p(2×2)-O on Ru(0001) at a quarter monolayer in hcp hollows, band of the symmetric Ru-C stretch of CH2 bonded to C and two Ru (mixed with the skeletal bend at CH2 bonded to C and two Ru; one mode per cell) at the reacting site after the step ZnEt2 → ZnEt* + Et*, cell covering 1.0 square nanometres / rev-vdW-DF2 (remark: not checked against measurements; the product may have lower forms) / integrated IR absorption intensity per cell, polarised along the surface normal 0.0 km/mol
2H-MoSe2, substitutional Gd impurity at the Mo site / DD-RSH-CAM / nearest-neighbour Gd–Se distance, charge state -3 2.72 angstrom / distance of the Gd atom from the lattice site, charge -3 0.01 angstrom
bare Cu(110) slab, Mo atom (in ClMoO2; bonded to 2 O and Cl, and to 2 Cu of the surface) of the adsorbed product of the step MoO2Cl2 → MoO2Cl* + Cl*, surface concentration Γ = 0.93 nm⁻² / RPBE ΔSCF on r2SCAN+rVV10 geometries (remark: its lab check passed, but had no case like this; not fully relaxed in its magnetic state; its calibration, in a metal, may not carry over; the product may have lower forms; less sure for a transition metal in a compound) / BE(Mo 3d5/2) relative to the Fermi edge with single-line experimental calibration 228.93 eV
zinc blende GaP, substitutional S impurity at the P site complexed with a Ga vacancy, charge 0, spin 1, about C3v symmetry, nucleus: Ga with 4 P at 2.34 to 2.37 Å, 2.34 Å from the atom with the most spin, mean of 3 alike / DD-PBE0 on HSE06 geometries (remark: the isotropic part lacks core polarization) / gallium-69 contact hyperfine constant -19.3 MHz / dipolar hyperfine coupling T(⁶⁹Ga) (A∥ = A_iso + 2T) 0.89 MHz
ZrN in No. 225, bromine trapped by the zirconium vacancy / DFT (r2SCAN) (remark: not checked against measurements; the small cell strains the interstitial, raising its energy) / log₁₀(N_vac/N_host) for a trapped Br fraction of 0.5 at T = 100 °C -61.9 / log₁₀(N_vac/N_host) for a trapped Br fraction of 0.5 at T = 400 °C -34.6 / log₁₀(N_vac/N_host) for a trapped Br fraction of 0.5 at T = 800 °C -21.9
initially bare MgO(100), then modified (O replaced by 2 F: 5.7 per nm²), recoil ejection of Mg from the surface, kick along the outward normal to the Mg atom, which has 1 Mg-O and 4 Mg-F bonds to the surface and lies 0.16 Å below the highest atom, 1.41 nm² cell at 0 K, one trajectory after a recoil of 13.44 eV / r2SCAN molecular dynamics / height of the Mg atom above its initial position at 53.37 fs 3.55 angstrom / height of the Mg atom above its initial position at 68.48 fs 4.09 angstrom / height of the Mg atom above its initial position at 82.92 fs 4.53 angstrom
breakdown of Zn(C2H5)2 already adsorbed on platinum (111) into Zn(C2H5)* and C2H5* / harmonic transition-state theory on rev-vdW-DF2 (remark: this method missed its lab check on barriers; it probably has a faster way to split; the saddle is mainly another motion than the bond's breaking) / log10 of the forward rate coefficient in s⁻¹ at 200 °C 12.3 / log10 of the forward rate coefficient in s⁻¹ at 300 °C 12.3 / log10 of the forward rate coefficient in s⁻¹ at 400 °C 12.3 / log10 of the reverse reaction rate per site in s⁻¹ at unit coverages and 300 °C 0.9 / base-10 logarithm of the reactive sticking coefficient at 300 °C 0.0
a-InGaZnO4 cooled at a rate of 3 × 10¹² K/s, O atom (bonded to 2 Ga and 1 Zn; 2.84 Å from the defect) at an O vacancy holding one H (charge +1; as H on metal; the missing O was bonded to 1 In, 1 Ga and 1 Zn; nearest metals Ga at 1.9 Å, Zn at 1.9 Å, In at 2.2 Å, Ga at 3.5 Å and Ga at 3.5 Å) / LAK on r2SCAN geometries (remark: such values missed their lab check; a learned potential made the glass) / ¹⁷O quadrupolar coupling constant C_Q 4.93 MHz
Zr3Al in No. 221, disorder due to antisite defects, LRO parameter 0.74, ordered = 1, random = 0, no phonons, orientation-averaged / LDA + Kubo-Greenwood on PBEsol geometries (remark: not checked against measurements) / ρ_0 113 μΩ-cm
4H-SiC in No. 186, substitutional vanadium impurity at the Si site complexed with a Si vacancy, 4H polytype, charge -2, spin 1/2, on the hexagonal site of Si and the quasi-cubic site of Si, about C1 symmetry, nucleus: V with 4 C at 1.77 to 2.08 Å, part of the defect, 4.38 Å from the atom with the most spin / hybrid DFT (HSE06) (remark: not checked against measurements; the ground state is unsure) / ⁵¹V nuclear quadrupole coupling constant (NQCC) 8.62 MHz / EFG asymmetry (V_xx − V_yy)/V_zz 0.47
Si2N2O in No. 36, substitutional Ni impurity at the Si site, charge -2, spin 1, about C1 symmetry, nucleus: Ni with 1 O at 1.88 Å and 3 N at 1.93 to 1.96 Å, part of the defect and with the most spin / PBEsol on HSE06 geometries / site spin magnetisation (Voronoi-cell integration) 1.524 electrons
amorphous Ta36Si14N50 with one added Li atom, largest interstitial voids as initial sites, relaxed, arithmetic mean over sites / DFT (r2SCAN) (remark: this method missed its lab check; a learned potential made the glass; the glass settled further at some sites; an estimate, as the glass settled further at some sites; other atoms move most in some hops; single hops understate the barrier to diffusion) / solution energy at the saddle point of the lowest-barrier hop, relative to bulk Li 0.45 eV